When Hf<sub>0.5</sub>Zr<sub>0.5</sub>O<sub>2</sub>:Er (Pca2₁, 6.25% cation-site substitution, 1.56% of O sites vacant for charge balance) (biaxially strained (+2%) (111) film, single Hf<sub>15</sub>Zr<sub>15</sub>Er<sub>2</sub>O<sub>63</sub> SQS, coherent polarization reversal, O-crossing path through Pbcm (cation planes traversed)) is calculated with r2SCAN (remark: not checked against measurements), the switching barrier is 170.9 meV per formula unit, the energy of the reversed state relative to the start, with the dopants left in place is -2.9 meV per formula unit and the spontaneous polarization (half the charge switched along c) is 71.4 μC/cm².
When cleavage of WOF<sub>4</sub>* into WF<sub>4</sub>* + O* on a tetragonal WSi<sub>2</sub>(112) slab terminated by Si and pre-covered by 3.2 N(CH<sub>3</sub>)<sub>2</sub> per nm² (slab cell with a surface area of 1.24 nm²) is calculated with harmonic transition-state theory on rev-vdW-DF2 (remark: this method missed its lab check on clean surfaces' barriers; the barrier may be too high, as the path starts above the reactants' lowest state; the surface itself rearranges; a lower path, on which other bonds change too, may exist; only an estimate, as no saddle converged; may be too fast, as any rise to the separated fragments isn't counted; further bonds break past the saddle), the log10 of the forward rate constant in s⁻¹ (200 °C) is 1.8, the log10 of the forward rate constant in s⁻¹ (300 °C) is 3.3 and the log10 of the forward rate constant in s⁻¹ (400 °C) is 4.5.
When interstitial H in amorphous In-Ge oxide (In:Ge = 5:1) is calculated with HISS (remark: a learned potential made the glass; not checked against measurements), the standard deviation over samples of the transition level (+1/-1, between each charge's most stable site, counting only the hydride at -1) is 0.19 eV.
When the reaction O(surface) + F2(g) → 2 F(surface) + 1/2 O2(g) on initially bare hexagonal La2O3(0001), after replacing 7.5 O per nm² by 2 F each (1.20 nm² cell) is calculated with r2SCAN+rVV10 (remark: not checked against measurements; a rebuilt layer, which a real surface needn't reach), the mean reaction energy (from zero up to this coverage) is -6.60 eV.
We ran HSE06 on technetium incorporated on the indium sublattice (TcIn) in bixbyite indium oxide (charge +2, spin 1, on the In site with 6 O at a mean 2.19 Å, about C2 symmetry, nucleus: In with 6 O at 2.15 to 2.34 Å, 3.4 Å from the atom with the most spin, mean of 2 alike) (remark: the isotropic part lacks core polarization) and found that its isotropic ¹¹⁵In hyperfine coupling a is 57.1 MHz and its axial ¹¹⁵In hyperfine coupling b (A∥ = a + 2b) is 1.79 MHz.
We ran HSE06 on Al on Si's site next to Al on Si's site in ZrSiO4 (I41/amd) (charge -1, spin 1/2, about Cs symmetry, nucleus: Zr with 8 O at 2.11 to 2.34 Å, 2.34 Å from the atom with the most spin) (remark: this charge is never the stable one) and found that its quadrupole coupling eQVzz/h of ⁹¹Zr is -21.3 MHz, its field-gradient asymmetry η is 0.04, its net spin on the atom (in its Voronoi cell) is -0.011 electrons, its net s spin on the atom (in its PAW sphere) is -0.001 electrons, its net p spin on the atom (in its PAW sphere) is -0.001 electrons and its net d spin on the atom (in its PAW sphere) is -0.007 electrons.
We ran binary-encounter-Bethe (BEB) theory on Hartree-Fock orbitals with an ωB97M-V threshold on gaseous SeH(SH) (name: hydrido(sulfanyl)selenium) (remark: this method missed its lab check) and found that its peak total electron-impact ionization cross section is 8.65 Å².
We ran r2SCAN on an O atom (bonded to 1 In and 3 Ga; to 1 In and 2 Ga without the defect; 2.34 Å from the defect) at an O vacancy (charge +2; the missing O was bonded to 3 Ga; nearest metals Ga at 2.0 Å, Ga at 2.1 Å, Ga at 2.2 Å, In at 3.2 Å and Ga at 3.7 Å) in amorphous indium-gallium oxide (1:2 In:Ga) (remark: not checked against measurements; a learned potential made the glass; includes a lasting rearrangement of the glass; without the cell's charged background, about 0.2 eV higher per unit of positive charge; with the core hole its sign may differ) and found that its initial-state O 1s binding-energy shift (relative to its element's mean in the defect-free film) is 0.75 eV and its initial-state O 1s binding-energy shift (relative to the same atom without the defect) is 0.54 eV.